compound, system, functional, remark, result
dissociation of adsorbed AlHI2 into AlHI* and I* on Al-terminated ZrAl3(110) (D0₂₃ structure), -, rev-vdW-DF2, -, "aluminum-iodine distance in the activated complex (bond being broken) 3.06 Å; abs(ν_imag) at the TS, rigid slab 26 1/cm; net Bader charge of the adsorbate at the transition state -1.22 e; zero-point vibrational energy correction to the forward reaction barrier 0.00 eV"
gaseous Li(OH), name: hydroxolithium, binary-encounter-Bethe (BEB) theory on G0W0 levels//ωB97X-D3(BJ), not checked against measurements, Maxwellian electron-impact ionization rate coefficient at T_e = 2 eV 3e-16 m³/s; Maxwellian electron-impact ionization rate coefficient at T_e = 3 eV 1.8e-15 m³/s; Maxwellian electron-impact ionization rate coefficient at T_e = 5 eV 9.3e-15 m³/s; Maxwellian electron-impact ionization rate coefficient at T_e = 10 eV 3.9e-14 m³/s
AlAs (F-43m) with Si on 1.56% of the As sites (3.4×10²⁰ cm⁻³), "periodic array of neutral dopants, at the undoped r2SCAN lattice, no spin-orbit coupling", TASK on r2SCAN geometries, not checked against measurements; its carriers are neither clearly free nor bound, "energy shift of the bottom of the conduction band on doping, with the cores of the host atoms lined up 0.017 eV; spectral weight P_Km(k) of the conduction band edge state 100 %; fraction of the conduction band edge state on silicon 0.5 %"
"GaN:Li,Zr (12.5 and 25 cat%, respectively), layered hexagonal structure with the layers fixed flat", "stress-free, one quasi-random Ga30Zr12Li6N48 cell", DFT-r2SCAN, not checked against measurements, total energy difference with respect to the wurtzite phase 154.3 meV per formula unit